First-principles data

compound	system	theory	remark	result
Al-site Cl at the commensurate NiAl(110)/3C-SiC(111) heterointerface, Si-terminated on the SiC side	A = 1.16 nm² per solute, coincidence lattice of 10:14 surface meshes, azimuthal rotation 10.9°, SiC strained by 1.4% and -0.6%	RPBE	the same calculation in r2SCAN missed its lab check; an idealized interface, with no sites tried inside the SiC; includes a transfer of charge that parted faces wouldn't have	Rice-Wang change in work of separation per solute atom, solute on the SiC fracture surface (negative if embrittling) -2.35 eV
nitrogen impurity at the CSL Σ7 (21-30)[0001] symmetric tilt boundary in close-packed hexagonal ruthenium	area per solute atom of 0.61 nm²	r²SCAN	only its sign was checked against measurements; a lower, rearranged form isn't counted; the host has moments that may be an artifact	Rice-Wang change in cleavage work per impurity atom (negative when embrittling), impurity left in place on cleavage -0.55 eV; change in the Griffith work of interfacial separation due to the solute (solute left at the site where cleavage finds it) -0.14 J/m²
C segregant at the N-terminated Cu(111)/TiN(111) coincidence interface	A = 0.66 nm² per solute, coincidence lattice of 4:3 surface meshes, azimuthal rotation 30°, TiN strained by -2.4% and -2.4%	GGA-PBEsol	the same calculation in r2SCAN missed its lab check; an idealized interface, with no sites tried inside the TiN	change in Griffith work of interfacial separation per solute atom (Rice-Wang, negative if embrittling), solute on the copper fracture surface -0.12 eV
interstitial F at the Σ11 (113)[1-10] symmetric tilt grain boundary in L12 Al3Sc	area per solute atom of 1.11 nm²	RPBE	not checked against measurements	change in ideal work of separation per segregant atom, Rice-Wang thermodynamic model, segregant at its most favourable site on either fracture surface (negative if embrittling) -1.68 eV
Al on a Ni site at the Σ5 (210)[001] symmetric tilt grain boundary of CaF2-type NiSi2	area per solute atom of 1.30 nm²	RPBE	not checked against measurements; the fracture surfaces are metastable; the cut leaves faces that lie above the crystal's plain ones	change in ideal work of separation per segregant atom, Rice-Wang thermodynamic model, segregant at its most favourable site on either fracture surface (negative if embrittling) -0.68 eV
fcc Cu Σ9 (114)[1-10] symmetrical tilt grain boundary with O impurity	area per solute atom of 1.08 nm²	r²SCAN	only its sign was checked against measurements	Rice-Wang change in cleavage work per impurity atom (negative when embrittling), impurity left in place on cleavage -1.32 eV; change in the Griffith work of interfacial separation due to the solute (solute left at the site where cleavage finds it) -0.19 J/m²
Cu at the Σ13 (510)[001] symmetric tilt grain boundary in bcc Mo	area per solute atom of 0.76 nm²	RPBE	only its sign in r2SCAN was checked against measurements	Rice-Wang change in cleavage work per impurity atom (negative when embrittling), impurity left in place on cleavage -0.60 eV
phosphorus at the coincidence-lattice interface of molybdenum (110) with the (0001) face of β-phase Si3N4	A = 1.05 nm² per solute, coincidence lattice of 15:2 surface meshes, azimuthal rotation 19.5°, Si3N4 strained by 3.6% and 1.5%	r²SCAN	this method missed its lab check; an idealized interface, with no sites tried inside the Si3N4; the fracture surfaces are metastable	change in Griffith work of interfacial separation per solute atom (Rice-Wang, negative if embrittling), solute on the molybdenum fracture surface -0.93 eV; ΔW_sep per unit area, solute staying with the Mo slab on separation -0.14 J/m²
Si substituting for Ni at the coincidence interface of NiAl(110) with bcc Ta(110)	1 solute per 0.70 nm², 2:3 surface unit cell match, twist angle 0°, Ta strain 0.1% and 0.1%	GGA-PBEsol	the same calculation in r2SCAN missed its lab check; an idealized interface, with no sites tried inside the Ta; a lower, rearranged form isn't counted; the conductor would break within itself first	Rice-Wang change in work of separation per solute atom, solute on the NiAl fracture surface (negative if embrittling) -0.07 eV
C-for-Si substitution at the (103)[010] symmetric tilt grain boundary in WSi2 with the C11b structure	area per solute atom of 1.00 nm²	RPBE	not checked against measurements	change in ideal work of separation per segregant atom, Rice-Wang thermodynamic model, segregant at its most favourable site on either fracture surface (negative if embrittling) -1.15 eV
carbon incorporated interstitially at the coincidence phase boundary between (111)-oriented Al3Sc and N-terminated, (111)-oriented TiN	A = 0.87 nm² per solute, coincidence lattice of 1:4 surface meshes, azimuthal rotation 0°, TiN strained by -3.4% and -3.4%	r²SCAN	this method missed its lab check; an idealized interface, with no sites tried inside the TiN; the conductor would break within itself first	Rice-Wang change in work of separation per solute atom, solute on the TiN fracture surface (negative if embrittling) -0.96 eV; areal change in work of separation caused by the solute (negative if embrittling), solute on the TiN fracture surface -0.18 J/m²
P substituting for Ti at the coherent interface of C54 TiSi2(001) with O-terminated α-quartz SiO2(0001)	one solute atom per 0.59 nm², matched at 1:1 surface cells, rotated by 0.1°, SiO2 strained by -2.9% and -3.4%, with a the shortest axis and c the longest	RPBE	the same calculation in r2SCAN missed its lab check; an idealized interface, with no sites tried inside the SiO2; the conductor would break within itself first; the fracture surfaces are metastable; the bare oxygen-rich face may have a lower form	Rice-Wang change in work of separation per solute atom, solute on the TiSi2 fracture surface (negative if embrittling) -3.03 eV
Cl-for-Mo substitution at the (112)[1-10] symmetric tilt grain boundary in MoSi2 with the C11b structure	area per solute atom of 0.82 nm²	GGA-PBEsol	not checked against measurements	change in ideal work of separation per segregant atom, Rice-Wang thermodynamic model, segregant at its most favourable site on either fracture surface (negative if embrittling) -4.61 eV
interstitial C atom at the commensurate interface between the Si-terminated (111) surfaces of NiSi2 and 3C-SiC	A = 1.13 nm² per solute, coincidence lattice of 9:13 surface meshes, azimuthal rotation 13.9°, SiC strained by 2.9% and 2.9%	r²SCAN	this method missed its lab check; an idealized interface, with no sites tried inside the SiC; the conductor would break within itself first; includes a transfer of charge that parted faces wouldn't have	Rice-Wang change in work of separation per solute atom, solute on the SiC fracture surface (negative if embrittling) -0.62 eV; areal change in work of separation caused by the solute (negative if embrittling), solute on the SiC fracture surface -0.09 J/m²
Zn segregant at the Ti-terminated Ru(0001)/TiN(111) coincidence interface	A = 1.01 nm² per solute, coincidence lattice of 16:13 surface meshes, azimuthal rotation 13.9°, TiN strained by 0.3% and 0.3%	r²SCAN	this method missed its lab check; an idealized interface, with no sites tried inside the TiN; the conductor would break within itself first	change in Griffith work of interfacial separation per solute atom (Rice-Wang, negative if embrittling), solute on the ruthenium fracture surface -0.73 eV; ΔW_sep per unit area, solute staying with the Ru slab on separation -0.12 J/m²
Al on a Co site at the Σ5 (310)[001] symmetric tilt grain boundary of CaF2-type CoSi2	area per solute atom of 0.89 nm²	GGA-PBEsol	not checked against measurements; the fracture surfaces are metastable	Rice-Wang change in cleavage work per impurity atom (negative when embrittling), impurity left in place on cleavage -0.70 eV